Within rSCAN, Pb substituting for Sn (8-fold site) in Zr5Sn4 (P63/mcm) (6.25% Pb) is found to have a density of states within about 0.4 eV of the Fermi level of 0.556 states/eV per atom.

Within DFT-PBEsol, Ga$_{In}$ (site 3 of 5) in Au$_4$In$_5$Sn$_3$ (Cm) (substituted fraction x = 1/15) is found to have a density of states within about 0.4 eV of the Fermi level of 0.346 states/eV per atom.

Pt$_{Al}$ in B2 PdAl (substituted fraction x = 1/16) was studied in r2SCAN+SOC, where its density of states within about 0.4 eV of the Fermi level equals 0.281 states/eV per atom.

TaV$_2$Ga (P4/mmm) was studied in hybrid DFT (HSE06), where its density of states within about 0.4 eV of the Fermi level equals 0.569 states/eV per atom, its shear modulus (Hill average) equals 81.07 GPa, its Young's modulus (Hill average) equals 212.8 GPa, its elastic constant C11 equals 286.6 GPa, its elastic constant C12 equals 173.8 GPa and its elastic constant C13 equals 120.3 GPa.

YNb$_2$Al$_4$ (I4/mmm) was studied in HISS (remark: doubtful: the average over energy may be far from the value at the Fermi level itself, and can even change the other way), where its density of states within about 0.4 eV of the Fermi level equals 0.367 states/eV per atom.

La$_4$CuZn (P4/mmm) was studied in DFT (r2SCAN), where its density of states within about 0.4 eV of the Fermi level equals 1.213 states/eV per atom.

Neutral V$_{O}$ (next to 1 Nb) in Sr$_2$NbO$_4$ (I4/mmm) (35-atom host supercell) was studied in r2SCAN+D3(BJ), where its density of states within about 0.4 eV of the Fermi level equals 0.299 states/eV per atom.

Sr$_3$Zn$_3$CdIn$_2$Ga$_6$ (C2) was studied in DFT (r2SCAN), where its density of states within about 0.4 eV of the Fermi level equals 0.308 states/eV per atom.

Ge$_4$P$_5$N$_3$ (R3) was studied in TASK, where its density of states within about 0.4 eV of the Fermi level equals 0.126 states/eV per atom.

Neutral Zr$_{Nb}$ in Zr$_3$NbC$_2$N$_2$ (R-3m) (32-atom host supercell) was studied in r2SCAN+SOC, where its density of states within about 0.4 eV of the Fermi level equals 0.297 states/eV per atom.

Within optPBE-vdW, neutral V$_{Ge}$ in Mn$_3$Ge (I4/mmm) (32-atom host supercell) is found to have a density of states within about 0.4 eV of the Fermi level of 0.852 states/eV per atom, a spin polarisation near the Fermi level of -38.79 %, a net spin moment of the cell of 10.29 μB and a largest spin moment on one atom of 2.674 μB.

A neutral V vacancy in V2SnO6 (P-31m) (27-atom cell) was studied in r2SCAN+rVV10, where its density of states within about 0.4 eV of the Fermi level equals 0.241 states/eV per atom, its spin polarisation near the Fermi level equals 66.60 %, its net spin moment of the cell equals 1.005 μB and its largest spin moment on one atom equals 0.446 μB.